crystal	space group	case	theory	remark	result
ilmenite TiNiO3	R-3, #148	Bi_Ti, 7.14% Bi substitution	r2SCAN	not the ground state; doubtful: the run may have ended in a false, metastable or unconverged electronic or spin state	net spin moment of the cell 29 μB; largest spin moment on one atom 1.644 μB
(001) NbTa4C5 surface	I4/m, #87	slab thickness = 6.7 Å	PBEsol	-	surface energy 1.79 J/m2
MgY4Rh5	P4/mmm	Ti substituting for Y (14-fold site), 1 in 16	PET-OMat-S (machine-learned potential)	-	substitution energy 0.38 eV
Pt2SrBaTe2	Imm2, #44	-	r2SCAN	-	mean distance from Sr to its 12 nearest neighbours 3.487 Å